r²SCAN+rVV10 predicts that P63mc ZnO(11-20) on I-42d CuBSe2(101) has a work of separation per unit area of 1.04 J/m2, a shortest distance across the interface of 1.94 Å and a dipole-induced potential shift at the interface of 0.0230 eV.
r²SCAN+rVV10 predicts that the Pbam Ca2SnO4(010)/I4/mmm K2HgO2(001) interface has a work of separation per unit area of 0.651 J/m2, a shortest distance across the interface of 2.07 Å and a dipole-induced potential shift at the interface of 3.13 eV.
r²SCAN+rVV10 predicts that the I4/mcm TlInSe2(110)/P6_3/mmc MoSe2(0001) interface has a work of separation per unit area of 0.264 J/m2, a shortest distance across the interface of 3.55 Å and a dipole-induced potential shift at the interface of -0.182 eV.
r²SCAN+rVV10 predicts that the P-42_1m BaSe3(001)/I-42m Cu2ZnGeS4(001) interface has a work of separation per unit area of 0.411 J/m2, a shortest distance across the interface of 2.34 Å and a dipole-induced potential shift at the interface of -0.0143 eV.
r²SCAN+rVV10 gives the P6_3mc BeO(10-10)/Cmme Pb2OClF(001) interface a work of separation per unit area of 0.789 J/m2, a shortest distance across the interface of 1.60 Å and a dipole-induced potential shift at the interface of 0.430 eV.
r²SCAN+rVV10 predicts that the I-4 Zr3Te(100)/F-43m AlAs(100) interface, fit 2 (remark: this method failed a lab check: work of separation) has a work of separation per unit area of 2.62 J/m2.
r²SCAN+rVV10 gives the P2_1/c La2SiO5(010)/R-3m RbDyS2(10-14) interface a work of separation per unit area of 0.790 J/m2, a shortest distance across the interface of 2.17 Å and a dipole-induced potential shift at the interface of 0.101 eV.
r²SCAN+rVV10 gives the P6_3mc MgTe(10-10)/I-42m Zr3GeO8(001) interface a work of separation per unit area of 0.626 J/m2, a shortest distance across the interface of 2.03 Å and a dipole-induced potential shift at the interface of 0.823 eV.